With PBEsol at r2SCAN's lattice, we obtain for P on C's site next to a vacancy of Si in 4H-SiC in P63mc (4H polytype, charge -3, C3v symmetry, atom: the defect's P, with 3 Si as neighbours) a largest wavenumber from the one-atom partial Hessian (rest of the lattice frozen) of 379 cm-1.
With r²SCAN, we obtain for a defect pair of a magnesium-on-aluminum substitution and a silicon-on-aluminum substitution in wurtzite aluminum nitride (charge +1, C1 symmetry, atom: the defect's Si, with 4 N as neighbours) a largest wavenumber from the one-atom partial Hessian (rest of the lattice frozen) of 583 cm-1, a ν̃_E (intermediate-stiffness axis, all other atoms fixed) of 548 cm-1 and an Einstein wavenumber along the softest principal axis (all other atoms fixed) of 531 cm-1.
With r²SCAN, we obtain for a sulfur-vacancy complex in diamond-cubic germanium (at the measured lattice, charge -2, C3v symmetry, atom: the defect's S, with 3 Ge as neighbours) (remark: a nearby empty level may soften the modes too much) a largest wavenumber from the one-atom partial Hessian (rest of the lattice frozen) of 236 cm-1, a ν̃_E (intermediate-stiffness axis, all other atoms fixed) of 236 cm-1, an Einstein wavenumber along the softest principal axis (all other atoms fixed) of 182 cm-1 and an Einstein wavenumber ν̃_E in the stiffest direction with the remaining atoms held fixed (supercell of 64 sites, one k-point) of 238 cm-1.
Calculations on a defect pair of a silicon-on-hafnium antisite and a silicon-on-hafnium antisite in hafnon (hafnium orthosilicate) (charge +3, C1 symmetry, atom: one of the defect's two Si, with 4 O as neighbours) with r²SCAN (remark: further local modes may be missing) yield a largest wavenumber from the one-atom partial Hessian (rest of the lattice frozen) of 807 cm-1, a ν̃_E (intermediate-stiffness axis, all other atoms fixed) of 624 cm-1 and an Einstein wavenumber along the softest principal axis (all other atoms fixed) of 504 cm-1.
Calculations on Al on Hf's site next to N on O's site in HfO2 in Pca21 (charge +1, at a 3-fold site of O, C1 symmetry, atom: the defect's Al, with 4 O and 1 N as neighbours) with r²SCAN yield a largest wavenumber from the one-atom partial Hessian (rest of the lattice frozen) of 533 cm-1, a ν̃_E (intermediate-stiffness axis, all other atoms fixed) of 419 cm-1 and an Einstein wavenumber along the softest principal axis (all other atoms fixed) of 303 cm-1.
With r²SCAN, we obtain for a defect pair of a fluorine-on-oxygen substitution and hydrogen at an interstitial site in cubic scandia (charge 0, C1 symmetry, atom: the defect's F, with 4 Sc and 1 O as neighbours) a largest wavenumber from the one-atom partial Hessian (rest of the lattice frozen) of 383 cm-1, a ν̃_E (intermediate-stiffness axis, all other atoms fixed) of 298 cm-1 and an Einstein wavenumber along the softest principal axis (all other atoms fixed) of 218 cm-1.
Calculations on a defect pair of aluminum at a substitutional site and oxygen at a substitutional site in cubic diamond (carbon) (charge -1, Cs symmetry, atom: the defect's O, with 2 C and 1 Al as neighbours) with PBEsol at r2SCAN's lattice yield a largest wavenumber from the one-atom partial Hessian (rest of the lattice frozen) of 934 cm-1.
With r²SCAN, we obtain for Se on As's site next to interstitial H in zinc-blende GaAs in F-43m (charge 0, C3v symmetry, atom: the defect's H, with 1 Ga as neighbours) a largest wavenumber from the one-atom partial Hessian (rest of the lattice frozen) of 1710 cm-1, a ν̃_E (intermediate-stiffness axis, all other atoms fixed) of 750 cm-1 and an Einstein wavenumber along the softest principal axis (all other atoms fixed) of 748 cm-1.